Calculated properties

PBEsol on r2SCAN+rVV10 geometries run on RP Sr₂TiO₄, (001) film at -1% biaxial strain, space group I4/mmm, the ideal Ruddlesden-Popper cell's axes a ≤ b (remark: not checked against measurements) finished: mean Sr Born charge Z* parallel to a = 2.39 e, average Born effective charge of Sr along the b axis = 2.39 e, average dynamical effective charge of strontium in the c direction = 2.70 e, mean Ti Born charge Z* parallel to a = 7.14 e, average Born effective charge of Ti along the b axis = 7.14 e, average dynamical effective charge of titanium in the c direction = 5.04 e
PBEsol on r2SCAN+rVV10 geometries run on perovskite phase of SrHfO₃, (001) film at +3% biaxial strain, space group Pnma, pseudocubic axes a ≤ b (remark: not checked against measurements) finished: mean Sr Born charge Z* parallel to a = 2.55 e, average Born effective charge of Sr along the b axis = 2.55 e, average dynamical effective charge of strontium in the c direction = 2.43 e, mean Hf Born charge Z* parallel to a = 5.63 e, average Born effective charge of Hf along the b axis = 5.63 e, average dynamical effective charge of hafnium in the c direction = 5.86 e